DFT results

| Compound | Symmetry | Functional | Result |
|---|---|---|---|
| BeCdSnPbP4 | #82 | hybrid DFT (HSE06) | density ρ 5.165 g/cc; avg. NN distance rNN 2.336 Å; cell parameter a 5.676 Å; unit-cell edge length c 11.40 Å; average Pb-site bond length (4 nearest neighbors) 2.622 Å |
| Si3Ge4 | #12 | SCAN+rVV10 | calculated smallest direct gap 1.181 eV |